Calculated properties

| compound | symmetry | system | functional | remark | result |
|---|---|---|---|---|---|
| step in which adsorbed Al(CH3)2 and adsorbed IrCl(CO)3 react to give adsorbed Al(CH3)2Cl and adsorbed Ir(CO)3 on Al/Ir-terminated IrAl(110) | - | - | harmonic transition-state theory on rev-vdW-DF2 | this method missed its lab check on barriers | log10 of the forward reaction rate per site in s⁻¹ at unit coverages and 200 °C 9.2; log10 of the forward reaction rate per site in s⁻¹ at unit coverages and 300 °C 9.9; log10 of the forward reaction rate per site in s⁻¹ at unit coverages and 400 °C 10.4; common logarithm of the rate constant of the back reaction in s⁻¹ per site, at 300 °C and unit coverages 2.2 |
| gas-phase dissociative ionization e⁻ + MoCp2Br → MoCp2⁺ + Br + 2 e⁻ | - | - | PBE0-D3(BJ)//ωB97X-D3(BJ) | not checked against measurements | Eth (thermochemical, 0 K) 8.75 eV |
| monoclinic hafnium(IV) oxide | - | La-H pair (La_{Hf}–H_{i}), charge +1, spin 1/2, about C1 symmetry, nucleus: O with 1 O at 2.09 Å and 4 Hf at 2.20 to 2.47 Å, 2.09 Å from the atom with the most spin | HSE06 hybrid DFT | - | ¹⁷O A-tensor eigenvalue of smallest magnitude -1.16 MHz; ¹⁷O HFC principal value Aii (second largest in magnitude) -2.14 MHz; ¹⁷O A-tensor eigenvalue of largest magnitude -224 MHz; core spin-polarisation contribution to A_iso(¹⁷O) 63.4 MHz |
| free-standing rs-MgO(100) (bulk space group Fm-3m, thickness of 6 cation layers) | - | bare | LDA on r²SCAN+rVV10 geometries | not checked against measurements | specific surface energy (mean of both faces) 1.20 J m⁻²; energy relative to the bulk rock salt (Fm-3m) phase 218.0 meV per cation; magnitude of the vacuum-level offset between the two faces 0.01 eV |
| HfO2/nitrided SiO2/Si(001) | - | Si dangling bond (backed by two Si and one O) (charge 0; spin moment 1 μB; 0.4 Å into the Si from the Si/SiO2 interface at the channel's lower face; nearest its centre are Si at 0.0 Å, O at 1.7 Å and Si at 2.4 Å) in a stack | PBEsol on HSE06 geometries | atoms' shifts narrowly missed their lab check; one small model of the interface | defect-induced initial-state ΔEB(Si 2p) for one atom at a distance of 3.9 Å from the defect center 0.00 eV; defect-induced initial-state ΔEB(Si 2p) for one atom at a distance of 4.0 Å from the defect center 0.00 eV; initial-state ΔBE(Si 2p) due to the defect (avg. of 3 atoms, 4.1 Å from defect center) 0.01 eV; initial-state ΔBE(O 1s) due to the defect (avg. of 3 atoms, 4.1 Å from defect center) 0.00 eV; defect-induced initial-state ΔEB(O 1s) for one atom at a distance of 4.2 Å from the defect center 0.01 eV |
| diamond cubic Si | Fd-3m | interstitial F, in its lowest form at each charge | r2SCAN meta-GGA | - | (+/-) level relative to the valence band maximum 0.55 eV; pressure coefficient of the (+1/-1) charge transition level with respect to the valence band edge -25 meV/GPa; linear pressure coefficient of E_CBM − ε(+1/-1) 7 meV/GPa |
| dissociative attachment process e + AlCl2(NSi2H6) → Cl⁻ + AlCl(NSi2H6) in the gas phase | - | - | ωB97M-V//ωB97X-D3(BJ) | not checked against measurements | Eth (thermochemical, 0 K) 1.54 eV |
| amorphous InGaZnO4 of low density (4.75 g/cm³) | - | In atom (bonded to 5 O; to 6 O without the defect; 2.41 Å from the defect) at an O vacancy holding one H (charge +1; as H on metal; the missing O was bonded to 2 In and 1 Ga; nearest metals Ga at 1.9 Å, In at 2.4 Å, In at 2.9 Å, Zn at 3.3 Å and Zn at 4.0 Å) | HSE06 on r²SCAN geometries | such values missed their lab check, which had only other elements; a learned potential made the glass | ¹¹⁵In C_Q 221 MHz |
| Pca2_1 ZrO2 (111) slab in vacuum (4 cation layers) | - | polar axis c, with 1 × (F⁻ added on the positive face and O replaced by F on the negative face) per 46 Å² cell | r²SCAN+rVV10 | not checked against measurements | cation interlayer relaxation Δd_1,2 vs. bulk (counted from the P+ surface) 0.1 %; cation interlayer relaxation Δd_2,3 vs. bulk (counted from the P+ surface) 0.0 %; cation interlayer relaxation Δd_3,4 vs. bulk (counted from the P+ surface) -0.4 % |
| wz-AlN alloyed with P at an anion fraction of 4.17% | - | stress-free, Al48P2N46 cell | DFT-LDA | the same calculation in r2SCAN+rVV10 missed its lab check | ε∞ perpendicular to c 4.69; εzz^∞ (z ∥ c) 4.99 |
| Co | P63/mmc | Ga on Co's site at the basal ⟨a⟩ edge dislocation, Burgers vector 1/3⟨11-20⟩, line along ⟨1-100⟩, glide plane (0001), one defect per 8.7 Å of line | RPBE | - | distance between Ga and its closest neighboring atom at the core 2.47 Å; net charge of Ga at the dislocation core from Löwdin population analysis -1.17 e; Hirshfeld-projected atomic moment of gallium at the dislocation core 0.10 μ_B; distance of the lowest-energy site from the dislocation core centre 3.1 Å; excess Voronoi volume of its most stable site in the clean dislocation core 6.3 % |
| NH2/NH-terminated amorphous Si3N4 (4.3 NH2/nm², 4.3 NH/nm²) | - | H2 adsorbed on a full inhibitor layer of CF3COOH (bound by CF3COOH + NH2* → C2O2F3* + NH3; 3.4 per nm²), 1.16 nm² cell, gas at 10 Pa | transition-state theory on HSE06-D3(BJ)//r²SCAN+rVV10 | r2SCAN+rVV10 missed its lab check on layers' densities and losses; one patch of a glass that a learned potential made; the slab has a lower form | base-10 logarithm of the equilibrium fractional coverage of the intact adsorbate at 250 °C, without reactions -7.1 |